Relaxed structures from a DFT study of an O vacancy near the interface of amorphous Al2O3 on SnO(001)

They can include metastable forms and reference structures, such as a clean host or a free molecule. Learned potentials proposed many of the starting structures, and made any amorphous part.

A periodic cell (Al100O245Sn96, charge +1, net moment 1 μB), relaxed in HSE06+D3(BJ):
441
Lattice="10.7281 10.7281 0 -10.7281 10.7281 0 0 0 28.4067" pbc="T T T"
Sn 7.047 7.422 1.593
Sn 1.728 1.987 1.736
Sn 4.571 4.587 1.72
Sn -0.764 4.669 1.679
Sn -3.567 7.354 1.695
Sn 9.7 10.046 1.69
Sn -1.043 10.06 1.689
Sn -3.7 12.676 1.747
Sn 1.728 12.71 1.715
Sn 7.077 12.657 1.694
Sn 4.555 15.344 1.69
Sn 1.842 7.41 1.849
Sn -0.801 15.441 1.75
Sn -6.45 9.973 1.892
Sn 4.23 10.02 1.857
Sn 1.84 18.152 1.873
O -2.182 3.298 2.726
O 5.653 8.599 2.726
O 0.279 0.688 2.837
O -2.082 6.007 2.809
O 3.345 6.015 2.825
O 0.341 8.746 2.814
O 0.27 11.421 2.842
O -2.213 14.156 2.822
O -4.6 16.657 2.818
O 3.261 16.742 2.827
O 3.174 3.309 2.895
O -4.779 5.939 2.859
O 0.639 6.061 2.919
O -5.028 8.623 2.867
O 8.341 8.607 2.879
O -2.333 8.714 2.943
O -5.11 11.315 2.884
O 5.612 11.287 2.871
O 8.303 11.339 2.949
O 3.177 14.043 2.873
O 5.861 13.976 2.945
O 0.47 14.111 2.912
O 0.608 16.788 2.923
O 0.306 19.468 2.892
O 0.484 3.369 2.991
O -7.796 11.365 2.999
O -2.434 11.441 2.971
O 2.922 11.378 3.001
O -4.897 13.986 3.063
O -7.722 8.668 3.184
O 3.012 8.674 3.17
Sn -0.968 2.004 4.006
Sn -3.466 4.62 3.964
Sn 1.877 4.652 4.05
Sn -0.894 7.362 4.001
Sn 7.019 9.996 4.016
Sn -0.965 12.745 4.021
Sn 1.89 15.377 4.034
Sn -0.951 18.064 3.983
Sn -6.201 7.258 4.075
Sn 4.507 7.314 4.059
Sn -3.689 10.012 4.054
Sn -9.141 10.073 4.118
Sn 1.575 10.077 4.099
Sn -6.357 12.672 4.101
Sn 4.421 12.707 4.061
Sn -3.556 15.303 4.082
Sn 1.757 1.908 6.528
Sn -0.79 4.577 6.517
Sn -3.541 7.259 6.525
Sn 1.828 7.273 6.536
Sn -6.359 9.933 6.527
Sn -0.999 9.942 6.53
Sn 9.72 9.908 6.539
Sn -3.605 12.63 6.546
Sn 1.763 12.634 6.541
Sn 7.12 12.614 6.519
Sn -0.78 15.307 6.546
Sn 4.57 15.296 6.525
Sn 1.798 17.991 6.537
Sn 7.186 7.268 6.553
Sn 4.363 9.933 6.55
Sn -6.144 15.301 6.553
O 0.323 0.545 7.603
O -2.166 3.219 7.592
O 3.203 3.24 7.622
O -2.113 5.912 7.625
O 3.26 5.919 7.634
O -4.984 8.592 7.612
O 0.381 8.603 7.608
O 5.747 8.591 7.631
O -5.031 11.277 7.624
O 0.329 11.288 7.628
O 5.693 11.27 7.633
O -2.162 13.96 7.622
O 3.201 13.962 7.629
O -2.112 16.645 7.65
O 3.239 16.648 7.619
O 0.37 19.323 7.633
O 0.511 3.235 7.738
O -4.796 5.906 7.689
O 0.58 5.922 7.687
O -7.671 8.591 7.733
O -2.296 8.594 7.741
O -7.72 11.283 7.692
O -2.359 11.286 7.707
O 3.009 11.279 7.709
O 8.372 11.264 7.692
O 5.882 13.949 7.727
O 0.515 13.968 7.75
O -4.79 16.635 7.715
O 0.574 16.649 7.72
O 3.071 8.595 7.77
O 8.432 8.592 7.777
O -4.846 13.956 7.756
Sn -0.924 1.878 8.786
Sn -3.47 4.561 8.795
Sn 1.891 4.576 8.805
Sn -6.227 7.245 8.798
Sn -0.859 7.249 8.803
Sn 4.506 7.248 8.826
Sn -9.041 9.94 8.804
Sn -3.679 9.931 8.811
Sn 1.683 9.938 8.817
Sn 7.048 9.939 8.827
Sn -6.286 12.607 8.815
Sn -0.919 12.611 8.809
Sn 4.451 12.614 8.815
Sn -3.462 15.298 8.825
Sn 1.902 15.303 8.817
Sn -0.862 17.974 8.839
Sn 1.789 1.79 11.27
Sn -0.763 4.432 11.25
Sn -3.574 7.209 11.308
Sn 1.917 7.2 11.296
Sn 7.154 7.212 11.318
Sn -1.001 9.899 11.294
Sn 9.726 9.9 11.298
Sn -3.602 12.542 11.335
Sn 1.792 12.517 11.274
Sn 7.127 12.542 11.332
Sn -6.08 15.23 11.297
Sn -0.761 15.162 11.258
Sn 4.648 15.23 11.292
Sn 1.917 17.929 11.295
Sn -6.354 9.87 11.361
Sn 4.373 9.872 11.369
O -2.054 5.826 12.341
O -7.469 13.864 12.316
O 3.261 13.866 12.317
O -2.053 16.555 12.35
O 0.317 0.489 12.356
O -2.126 3.14 12.378
O 0.626 5.84 12.418
O 3.308 5.84 12.385
O -4.957 8.545 12.432
O 0.376 8.507 12.358
O 5.771 8.547 12.443
O 0.317 11.215 12.355
O -2.126 13.867 12.382
O 0.627 16.57 12.421
O 3.309 16.57 12.38
O 0.378 19.238 12.363
O 0.56 3.146 12.473
O -4.73 5.845 12.488
O -7.73 11.209 12.512
O -5.042 11.218 12.459
O -2.374 11.166 12.492
O 2.998 11.209 12.522
O 5.687 11.22 12.462
O 8.355 11.167 12.494
O 0.562 13.873 12.477
O -4.731 16.573 12.495
O -7.653 8.521 12.598
O -2.273 8.47 12.588
O 3.073 8.519 12.603
O 8.456 8.473 12.596
O -4.81 13.898 12.564
O 5.919 13.9 12.56
Sn -0.821 7.139 13.358
Sn -0.818 17.869 13.363
Sn 1.971 4.45 13.519
Sn 1.975 15.18 13.52
Sn -0.874 1.833 13.616
Sn -3.426 4.492 13.621
Sn -9.047 9.893 13.647
Sn -3.679 9.876 13.645
Sn 1.677 9.891 13.649
Sn -6.286 12.57 13.644
Sn -0.874 12.557 13.616
Sn 4.445 12.575 13.646
Sn -3.426 15.219 13.626
Sn -6.205 7.166 13.675
Sn 4.52 7.165 13.681
Sn 7.049 9.881 13.65
O -0.237 4.563 15.643
O -0.235 15.29 15.645
Al -0.32 6.522 15.895
Al -0.318 17.251 15.898
O 1.514 6.264 16.066
O 1.516 16.991 16.069
O -7.646 8.808 16.422
O 3.081 8.809 16.422
Al 1.37 4.543 16.554
Al 1.371 15.271 16.557
O 0.1 8.202 16.664
O 0.102 18.931 16.666
O -1.781 6.061 16.925
O -1.779 16.789 16.926
O 2.583 3.475 17.017
Al 1.878 7.727 16.957
O 2.584 14.203 17.018
Al 1.88 18.454 16.959
Al -1.186 4.392 17.125
Al -1.185 15.119 17.126
O 0.551 1.625 17.321
O -1.844 10.778 17.314
O 8.885 10.778 17.315
O 0.551 12.354 17.321
O -2.088 2.982 17.599
Al -0.861 9.295 17.644
Al -6.864 9.79 17.591
Al 3.864 9.789 17.591
O -2.088 13.71 17.599
Al -0.86 20.023 17.646
O -4.911 14.772 17.679
O 5.817 14.771 17.681
Al -8.551 12.735 17.814
Al 2.177 12.735 17.815
Al -1.037 1.524 17.895
O -7.352 11.432 17.893
O 3.376 11.431 17.893
Al -1.038 12.252 17.894
O -2.42 8.546 17.969
O 8.31 8.545 17.969
O -5.076 9.413 17.979
O 5.652 9.413 17.978
O 0.292 4.725 18.071
O 0.293 15.453 18.073
Al -3.395 10.222 18.192
Al 7.334 10.221 18.191
Al -2.368 6.855 18.386
Al -3.764 13.714 18.391
Al 6.965 13.713 18.391
Al -2.368 17.583 18.386
O -6.359 6.699 18.494
O 4.37 6.699 18.493
O 1.728 7.118 18.653
O -4.018 11.97 18.708
O 6.711 11.969 18.707
O 1.728 17.846 18.655
O -3.97 6.642 18.913
O -3.969 17.37 18.913
Al -4.991 5.152 19.022
Al -5.19 7.911 18.976
Al 5.539 7.911 18.975
Al -4.991 15.88 19.021
O -7.673 9.326 19.108
O 3.056 9.325 19.108
O -0.024 9.439 19.21
O -0.023 20.167 19.212
Al 0.498 5.937 19.379
Al 0.499 16.664 19.38
O -1.146 1.24 19.612
O -1.27 6.206 19.592
O -1.146 11.967 19.611
O -1.269 16.934 19.593
Al 3.234 6.178 19.696
O -8.523 12.687 19.676
O 2.205 12.686 19.676
Al 3.235 16.906 19.698
O -3.652 4.09 19.814
Al -7.716 11.018 19.816
Al 3.013 11.017 19.816
O -3.653 14.818 19.814
Al 1.578 8.592 19.928
Al 1.579 19.319 19.93
O -3.054 10.124 19.973
O 7.675 10.123 19.973
O 1.89 5.035 20.201
O 1.891 15.763 20.201
O 4.561 5.157 20.427
O 4.562 15.886 20.428
Al -1.194 10.093 20.45
Al 9.534 10.092 20.451
Al -4.308 11.515 20.471
Al 6.421 11.514 20.47
O -6.171 11.331 20.648
O 4.558 11.331 20.648
O -5.047 8.403 20.702
O 5.681 8.403 20.701
Al 2.093 3.322 20.802
O 0.543 7.296 20.777
Al 2.093 14.05 20.802
O 0.543 18.023 20.779
O 2.991 7.369 21.034
O 2.992 18.098 21.036
Al -0.748 2.033 21.079
O -8.841 10.011 21.081
O 1.886 10.011 21.08
Al -0.748 12.761 21.078
O -1.795 8.483 21.31
O -1.794 19.211 21.309
Al -1.319 6.7 21.363
O -4.484 13.029 21.429
O 6.246 13.028 21.428
Al -1.318 17.427 21.364
Al -3.506 9.017 21.528
Al 7.222 9.016 21.527
O 0.565 3.074 21.582
Al -3.487 3.894 21.576
O 0.565 13.802 21.58
Al -3.487 14.622 21.576
O -1.885 3.16 21.823
O -0.671 11.14 21.832
O 10.058 11.14 21.832
O -7.173 13.909 21.798
O -1.886 13.887 21.821
O 3.556 13.909 21.798
O -2.863 5.816 21.902
Al -6.271 7.93 21.906
Al 4.456 7.931 21.904
O -2.862 16.543 21.901
Al -6.11 12.538 21.958
Al 4.62 12.538 21.958
Al 1.484 6.438 22.064
O -3.887 10.687 22.102
O 6.843 10.686 22.102
Al 1.485 17.166 22.067
Al 4.335 4.854 22.214
Al 4.336 15.582 22.215
O -0.151 5.602 22.338
O -0.151 16.329 22.339
O -5.744 6.5 22.724
O 4.983 6.501 22.721
Al -8.636 9.487 22.732
Al 2.09 9.487 22.731
Al -0.624 3.921 22.904
O 2.627 5.301 22.896
Al -0.625 14.648 22.903
O 2.627 16.028 22.896
O -6.877 9.222 22.957
O 3.85 9.223 22.954
O -4.723 15.059 23.002
O 6.005 15.056 23.003
Al -4.005 6.36 23.131
O -3.834 8.249 23.089
O 6.896 8.247 23.087
Al -4.007 17.087 23.129
O 1.491 7.853 23.219
O 1.492 18.583 23.22
Al -0.234 0.584 23.542
Al -0.236 11.313 23.542
O -6.341 11.815 23.545
O 4.39 11.816 23.545
Al 7.373 11.35 23.605
Al -3.359 11.352 23.605
O -9.373 10.618 23.828
O 1.354 10.62 23.826
O -0.238 2.308 23.908
O -0.238 13.038 23.906
O -1.798 10.696 24.108
O 8.933 10.692 24.108
O -3.443 13.005 24.124
O 7.287 13.003 24.124
O -1.608 4.411 24.328
Al -6.064 9.989 24.337
Al 4.665 9.991 24.333
O -1.611 15.136 24.327
Al 2.655 4.831 24.619
O -6.737 14.406 24.64
O 3.992 14.405 24.641
Al 2.656 15.559 24.62
Al -4.872 14.086 24.662
Al 5.857 14.084 24.664
O -3.591 6.638 24.836
O -4.321 10.406 24.817
O 6.408 10.404 24.814
O -3.597 17.365 24.835
Al 1.455 7.445 24.919
Al -3.801 8.446 24.888
Al 6.926 8.446 24.885
Al 1.456 18.176 24.921
Al -7 12.566 25.076
Al 3.729 12.566 25.075
O 1.075 4.305 25.192
O 5.132 8.42 25.249
O 1.074 15.034 25.19
O -5.595 8.421 25.256
Al -2.341 3.006 25.399
O 2.897 6.44 25.405
Al -2.345 13.733 25.404
O 2.894 17.168 25.405
O -0.049 17.452 25.444
Al 0.484 2.553 25.545
O -0.047 6.723 25.454
Al 0.484 13.282 25.542
O -7.133 10.619 25.611
O 3.594 10.621 25.606
Al -0.636 5.031 25.682
O -8.642 12.564 25.676
O 2.086 12.565 25.672
Al -0.637 15.761 25.674
O 1.43 8.914 25.786
Al -9.053 10.733 25.777
Al 1.672 10.735 25.771
O 1.434 19.643 25.793
O -0.048 0.583 25.939
O -3.751 4.035 25.884
Al -1.654 10.606 25.887
Al 9.077 10.602 25.887
O -0.051 11.315 25.934
O -5.443 12.773 25.875
O 5.285 12.769 25.877
O -3.755 14.766 25.885
O -2.253 8.864 26.01
O 8.474 8.86 26.01
Al -3.663 5.719 26.331
Al -6.405 7.213 26.289
Al 4.325 7.217 26.288
Al -3.661 16.449 26.332
O -0.878 3.323 26.429
Al -4.425 11.474 26.412
Al 6.306 11.469 26.411
O -2.721 11.905 26.429
O 8.009 11.898 26.428
O -0.877 14.056 26.431
Al -1.122 18.282 26.646
Al -1.125 7.556 26.651
O -1.954 5.984 26.844
O -1.951 16.71 26.838
O -5.175 6.237 26.99
O 5.564 6.257 27.004
Al 3.868 10.003 27.348
O -7.31 8.242 27.428
O 3.417 8.247 27.422
Al -6.855 9.997 27.353
Al 1.598 8.699 27.564
O -5.232 10.536 27.592
O 5.502 10.515 27.581
Al 1.601 19.423 27.574
O -8.6 10.41 27.67
O 2.121 10.414 27.657
O -0.036 8.147 27.873
O -0.033 18.865 27.869

A periodic cell (Al100O245Sn96), relaxed in HSE06+D3(BJ):
441
Lattice="10.7281 10.7281 0 -10.7281 10.7281 0 0 0 28.4067" pbc="T T T"
Sn 4.548 4.592 1.732
Sn -0.778 4.697 1.688
Sn 7.173 7.348 1.707
Sn -3.554 7.358 1.695
Sn -1.061 10.086 1.708
Sn 9.685 10.06 1.714
Sn -3.707 12.682 1.748
Sn 7.054 12.673 1.709
Sn 1.672 12.761 1.728
Sn 4.543 15.351 1.697
Sn 1.696 1.999 1.758
Sn -0.88 15.539 1.794
Sn 1.841 7.43 1.863
Sn -6.465 9.983 1.904
Sn 4.252 9.994 1.869
Sn 1.839 18.172 1.874
O -2.208 3.338 2.72
O -4.763 5.941 2.845
O -2.081 6.027 2.83
O 3.296 6.026 2.837
O -5.021 8.623 2.844
O 5.692 8.596 2.775
O 0.347 8.775 2.825
O -2.258 14.092 2.796
O 3.288 16.75 2.832
O 0.334 19.493 2.827
O 0.241 0.714 2.872
O 3.143 3.32 2.905
O 0.619 6.092 2.924
O -2.329 8.713 2.947
O 8.37 8.711 2.939
O -5.135 11.306 2.908
O 5.59 11.292 2.876
O 0.243 11.45 2.859
O 3.146 14.055 2.872
O -4.711 16.649 2.869
O 0.656 16.818 2.942
O 0.458 3.4 2.996
O -7.826 11.369 3
O -2.454 11.414 2.974
O 2.902 11.386 2.964
O 8.264 11.406 2.98
O -4.924 13.98 3.032
O 5.833 13.981 2.966
O 0.432 14.143 2.978
O -7.705 8.673 3.189
O 3.024 8.685 3.172
Sn -1.008 2.035 4.02
Sn -3.477 4.634 3.97
Sn -0.893 7.385 4.012
Sn 7.006 10.015 4.04
Sn -0.988 12.771 4.027
Sn 1.874 15.395 4.045
Sn -0.992 17.989 3.993
Sn 1.86 4.677 4.053
Sn -6.191 7.262 4.068
Sn 4.528 7.296 4.06
Sn -3.702 10.008 4.055
Sn -9.177 10.057 4.104
Sn 1.581 10.101 4.091
Sn -6.364 12.687 4.096
Sn 4.385 12.705 4.052
Sn -3.522 15.33 4.065
Sn 1.735 1.92 6.521
Sn -0.802 4.601 6.517
Sn 4.571 4.583 6.531
Sn -3.541 7.273 6.523
Sn 1.824 7.29 6.532
Sn 7.186 7.286 6.533
Sn -6.373 9.94 6.523
Sn 4.35 9.946 6.537
Sn 9.709 9.937 6.506
Sn -1.009 9.962 6.527
Sn -3.624 12.641 6.526
Sn 1.744 12.649 6.536
Sn 7.1 12.632 6.523
Sn -0.789 15.332 6.528
Sn 4.562 15.306 6.526
Sn 1.801 18.012 6.508
O 0.306 0.573 7.614
O -2.183 3.248 7.595
O 3.183 3.249 7.617
O -2.114 5.935 7.643
O 3.255 5.93 7.636
O -4.984 8.599 7.608
O 0.378 8.626 7.608
O 5.744 8.6 7.614
O -5.053 11.282 7.629
O 0.31 11.308 7.639
O 5.669 11.278 7.638
O -2.182 13.98 7.601
O 3.181 13.97 7.63
O -2.114 16.665 7.644
O 3.248 16.651 7.634
O 0.371 19.351 7.602
O 0.492 3.26 7.736
O -4.792 5.917 7.688
O 0.577 5.947 7.694
O -7.667 8.605 7.75
O -2.297 8.614 7.747
O -7.741 11.295 7.688
O -2.377 11.305 7.709
O 2.987 11.291 7.711
O 8.345 11.299 7.712
O -4.866 13.964 7.748
O 0.493 13.992 7.743
O 5.863 13.961 7.746
O -4.791 16.646 7.693
O 0.574 16.673 7.702
O 3.067 8.606 7.776
O 8.427 8.614 7.759
Sn -0.943 1.898 8.784
Sn -3.478 4.579 8.797
Sn 1.884 4.59 8.797
Sn -6.229 7.258 8.795
Sn -0.859 7.273 8.804
Sn 4.507 7.259 8.809
Sn -3.691 9.946 8.804
Sn -9.057 9.953 8.792
Sn 1.673 9.953 8.814
Sn 7.038 9.952 8.814
Sn -6.304 12.62 8.801
Sn -0.942 12.637 8.797
Sn 4.429 12.621 8.814
Sn -3.475 15.311 8.801
Sn 1.891 15.324 8.804
Sn -0.859 18.002 8.809
Sn -0.771 4.45 11.24
Sn -0.771 15.18 11.243
Sn 1.776 1.804 11.255
Sn -3.571 7.228 11.299
Sn 1.917 7.213 11.286
Sn 7.157 7.229 11.303
Sn -6.359 9.884 11.347
Sn -1.008 9.916 11.287
Sn 9.719 9.916 11.287
Sn 1.777 12.531 11.262
Sn -3.615 12.558 11.32
Sn 7.114 12.558 11.321
Sn -6.089 15.242 11.28
Sn 4.639 15.243 11.28
Sn 1.917 17.942 11.284
Sn 4.368 9.884 11.353
O -2.054 5.844 12.345
O -7.482 13.877 12.305
O 3.246 13.877 12.308
O -2.054 16.573 12.348
O 0.306 0.502 12.356
O -2.139 3.159 12.369
O 0.628 5.858 12.416
O 3.307 5.85 12.381
O 0.377 8.524 12.355
O -4.955 8.561 12.425
O 5.772 8.561 12.43
O 0.305 11.23 12.36
O -2.14 13.887 12.369
O 0.628 16.587 12.417
O 3.307 16.579 12.38
O 0.378 19.253 12.356
O 0.547 3.162 12.467
O -4.731 5.861 12.476
O -7.742 11.221 12.5
O -5.054 11.232 12.453
O -2.386 11.186 12.486
O 2.986 11.222 12.508
O 5.675 11.233 12.457
O 8.343 11.186 12.488
O 0.547 13.89 12.47
O -4.732 16.588 12.477
O -7.652 8.532 12.593
O -2.27 8.49 12.593
O 3.075 8.53 12.599
O 8.458 8.491 12.596
O -4.824 13.913 12.557
O 5.905 13.914 12.557
Sn -0.817 7.155 13.355
Sn -0.816 17.885 13.357
Sn 1.967 4.461 13.507
Sn 1.968 15.191 13.509
Sn -0.887 1.849 13.604
Sn -3.434 4.508 13.61
Sn -9.053 9.906 13.634
Sn -3.686 9.895 13.636
Sn 1.673 9.905 13.638
Sn 7.043 9.896 13.64
Sn -6.299 12.584 13.63
Sn -0.89 12.577 13.605
Sn 4.431 12.586 13.633
Sn -3.435 15.235 13.611
Sn -6.204 7.179 13.663
Sn 4.524 7.177 13.665
O -0.236 4.566 15.643
O -0.235 15.294 15.643
Al -0.318 6.525 15.89
Al -0.317 17.254 15.891
O 1.516 6.265 16.068
O 1.517 16.994 16.069
O -7.642 8.808 16.428
O 3.086 8.808 16.427
Al 1.374 4.544 16.548
Al 1.375 15.272 16.548
O 0.104 8.204 16.668
O 0.105 18.932 16.669
O -1.777 6.063 16.926
O -1.776 16.791 16.926
O 2.584 3.476 17.021
Al 1.881 7.727 16.958
O 2.584 14.203 17.019
Al 1.881 18.456 16.958
Al -1.182 4.394 17.124
Al -1.181 15.122 17.124
O 0.558 1.62 17.327
O -1.838 10.779 17.32
O 8.891 10.779 17.32
O 0.558 12.347 17.327
O -2.081 2.983 17.604
Al -0.854 9.297 17.649
Al -6.859 9.79 17.593
Al 3.869 9.789 17.593
O -2.081 13.711 17.605
Al -0.854 20.025 17.649
O -4.905 14.771 17.685
O 5.822 14.77 17.686
Al -8.545 12.734 17.817
Al 2.183 12.734 17.816
Al -1.031 1.525 17.901
O -7.345 11.432 17.897
O 3.383 11.432 17.896
Al -1.031 12.253 17.901
O -2.413 8.547 17.972
O 8.315 8.547 17.972
O -5.07 9.413 17.982
O 5.658 9.413 17.981
O 0.297 4.725 18.07
O 0.298 15.453 18.07
Al -3.388 10.221 18.194
Al 7.34 10.221 18.194
Al -2.362 6.856 18.387
Al -3.757 13.714 18.395
Al 6.971 13.714 18.395
Al -2.361 17.584 18.387
O -6.351 6.698 18.497
O 4.377 6.698 18.496
O 1.735 7.118 18.655
O -4.012 11.97 18.711
O 6.717 11.969 18.71
O 1.735 17.847 18.656
O -3.963 6.642 18.915
O -3.962 17.37 18.915
Al -4.984 5.152 19.026
Al -5.184 7.911 18.979
Al 5.545 7.911 18.978
Al -4.984 15.88 19.025
O -7.665 9.326 19.111
O 3.063 9.325 19.111
O -0.017 9.439 19.215
O -0.017 20.167 19.216
Al 0.505 5.935 19.378
Al 0.506 16.663 19.378
O -1.139 1.239 19.618
O -1.263 6.206 19.593
O -1.138 11.967 19.618
O -1.262 16.934 19.593
Al 3.24 6.177 19.698
O -8.517 12.685 19.678
O 2.212 12.685 19.678
Al 3.241 16.906 19.699
O -3.646 4.09 19.818
Al -7.709 11.017 19.82
Al 3.019 11.016 19.819
O -3.646 14.818 19.818
Al 1.587 8.589 19.932
Al 1.587 19.318 19.933
O -3.047 10.123 19.976
O 7.681 10.123 19.975
O 1.898 5.032 20.197
O 1.898 15.76 20.197
O 4.567 5.156 20.429
O 4.568 15.885 20.43
Al -1.187 10.092 20.456
Al 9.541 10.091 20.456
Al -4.302 11.514 20.474
Al 6.427 11.513 20.474
O -5.041 8.404 20.704
O 5.687 8.404 20.703
O -6.164 11.33 20.651
O 4.564 11.33 20.65
Al 2.099 3.322 20.803
O 0.55 7.293 20.779
Al 2.099 14.05 20.803
O 0.55 18.022 20.78
O 2.998 7.37 21.035
O 2.998 18.098 21.037
Al -0.741 2.029 21.087
O -8.834 10.009 21.084
O 1.893 10.009 21.083
Al -0.741 12.758 21.087
O -1.789 8.481 21.311
O -1.789 19.209 21.311
Al -1.313 6.697 21.365
O -4.479 13.028 21.43
O 6.25 13.028 21.428
Al -1.312 17.425 21.365
Al -3.5 9.016 21.531
Al 7.228 9.015 21.53
O 0.571 3.075 21.581
Al -3.481 3.891 21.58
O 0.571 13.803 21.58
Al -3.481 14.62 21.58
O -1.879 3.158 21.823
O -0.663 11.137 21.838
O 10.067 11.136 21.838
O -7.166 13.908 21.798
O -1.879 13.887 21.822
O 3.562 13.908 21.797
O -2.857 5.815 21.902
Al -6.265 7.931 21.909
Al 4.462 7.931 21.908
O -2.857 16.543 21.902
Al -6.104 12.536 21.963
Al 4.625 12.536 21.961
Al 1.489 6.438 22.07
O -3.879 10.686 22.104
O 6.849 10.686 22.103
Al 1.489 17.167 22.072
Al 4.341 4.852 22.216
Al 4.341 15.58 22.217
O -0.145 5.6 22.339
O -0.145 16.328 22.34
O -5.739 6.498 22.723
O 4.989 6.499 22.721
Al -8.63 9.486 22.737
Al 2.097 9.486 22.735
Al -0.618 3.919 22.908
O 2.632 5.298 22.894
Al -0.619 14.647 22.908
O 2.632 16.027 22.895
O -6.871 9.222 22.958
O 3.857 9.222 22.956
O -4.718 15.057 23.002
O 6.011 15.056 23.002
Al -4 6.357 23.132
O -3.828 8.246 23.088
O 6.901 8.245 23.088
Al -4.001 17.085 23.132
O 1.497 7.853 23.223
O 1.497 18.582 23.224
O -6.337 11.814 23.548
O 4.391 11.814 23.546
Al -0.227 0.579 23.554
Al -3.356 11.348 23.611
Al -0.23 11.308 23.554
Al 7.375 11.346 23.609
O -9.364 10.617 23.831
O 1.363 10.618 23.828
O -0.23 2.306 23.903
O -0.232 13.036 23.903
O -1.795 10.69 24.108
O 8.935 10.688 24.108
O -3.44 13.004 24.121
O 7.288 13.003 24.119
O -1.607 4.406 24.327
Al -6.061 9.984 24.346
Al 4.666 9.985 24.344
O -1.608 15.135 24.326
Al 2.659 4.83 24.62
O -6.733 14.402 24.639
O 3.995 14.403 24.637
Al 2.66 15.558 24.621
Al -4.87 14.082 24.665
Al 5.86 14.082 24.665
O -3.586 6.635 24.834
O -4.319 10.402 24.818
O 6.41 10.401 24.815
O -3.591 17.363 24.835
Al 1.458 7.445 24.926
Al -3.798 8.443 24.89
Al 6.929 8.443 24.889
Al 1.458 18.175 24.928
Al -6.996 12.559 25.082
Al 3.732 12.56 25.079
O 1.077 4.303 25.185
O -5.592 8.414 25.249
O 5.135 8.414 25.247
O 1.076 15.033 25.184
Al -2.34 2.998 25.403
O 2.898 6.437 25.404
O -0.047 6.72 25.447
Al -2.342 13.729 25.404
O 2.897 17.166 25.404
O -0.047 17.45 25.444
Al 0.489 2.551 25.543
Al 0.488 13.281 25.542
O -7.128 10.62 25.618
O 3.599 10.621 25.615
Al -0.637 5.029 25.681
O -8.638 12.563 25.679
O 2.089 12.564 25.675
Al -0.637 15.759 25.68
O 1.434 8.913 25.792
Al -9.047 10.729 25.789
Al 1.679 10.731 25.783
O 1.437 19.64 25.799
O -0.046 0.581 25.926
O -3.747 4.032 25.882
Al -1.651 10.6 25.889
Al 9.079 10.599 25.889
O -0.048 11.311 25.922
O -5.438 12.77 25.876
O 5.29 12.769 25.875
O -3.75 14.762 25.883
O -2.253 8.859 26.006
O 8.474 8.858 26.007
Al -3.661 5.715 26.331
Al -6.403 7.214 26.291
Al 4.326 7.216 26.292
Al -3.66 16.445 26.333
O -0.873 3.32 26.425
Al -4.42 11.472 26.419
Al 6.309 11.472 26.415
O -2.716 11.904 26.421
O 8.013 11.904 26.417
O -0.874 14.051 26.425
Al -1.125 7.552 26.65
Al -1.123 18.28 26.649
O -1.951 5.977 26.836
O -1.95 16.706 26.834
O -5.174 6.232 26.981
O 5.562 6.247 26.994
O -7.303 8.245 27.424
O 3.419 8.246 27.42
Al -6.853 10 27.375
Al 3.872 10.001 27.372
Al 1.599 8.695 27.579
O -5.222 10.524 27.586
O 5.508 10.515 27.578
Al 1.603 19.419 27.589
O -8.602 10.411 27.669
O 2.121 10.413 27.662
O -0.039 8.145 27.865
O -0.04 18.872 27.866
